Simulation summary

compound	space group	system	functional	remark	substitution energy E_sub [eV]
L12-ordered CrPt3	-	niobium at the chromium position (Nb_Cr), 1 in 8	r2SCAN	-	-1.95
TaVO5	Pnma	Br substituting for O (site 1 of 4), 1 in 20	r2SCAN	-	3.21
cubic antiperovskite Ca3GeO	Pm-3m	P substituting for O, 1 in 8	SevenNet-l3i5+D3(BJ) (machine-learned potential)	-	6.16
VMoSb4	No. 8	arsenic at the antimony position (As_Sb) (next to 2 Mo, 3 Sb and 1 V), 1 in 24	N12	-	-0.35
Sr3In7Ga4	P-1	Hg substituting for In (5-fold site), 1 in 14	r2SCAN	-	0.02
MgCd5SeTe5	No. 6	arsenic at the tellurium position (As_Te) (site 1 of 5), 1 in 10	r²SCAN+D4+SOC	doubtful: it includes the strain energy of another functional's geometry	1.51
TiMo3	No. 225	scandium at the titanium position (Sc_Ti), 1 in 8	AM05	doubtful: it includes the strain energy of another functional's geometry	1.11
rock-salt SnSe	-	titanium at the tin position (Ti_Sn), 1 in 16	r²SCAN+rVV10	-	-0.55
RbAg3Se2	P-3m1	Br substituting for Se, 1 in 12	r2SCAN	-	0.84
Hf4SeS	P-6m2	N substituting for S, 1 in 4	MACE-MPA-0 (machine-learned potential)	-	1.41
tetragonal zircon BiVO4	I41/amd	As substituting for Bi, 1 in 6	optB88-vdW	doubtful: it includes the strain energy of another functional's geometry	1.77
D019 Fe3Ge	P63/mmc	Pd substituting for Ge, 1 in 6	LAK	doubtful: it includes the strain energy of another functional's geometry	0.21
Ti5Nb3CN7	No. 8	tungsten at the titanium position (W_Ti) (site 3 of 4), 1 in 10	optB88-vdW	doubtful: it includes the strain energy of another functional's geometry	3.30
MoP	No. 156	gold at the molybdenum position (Au_Mo), 1 in 18	SOGGA	doubtful: it includes the strain energy of another functional's geometry	3.66
MgLaAgIn	No. 216	lead at the indium position (Pb_In), 1 in 8	PET-OMat-S (machine-learned potential)	-	-0.07
WMo2Cr	F-43m	Cu substituting for Cr, 1 in 8	PET-OMat-S (machine-learned potential)	-	1.13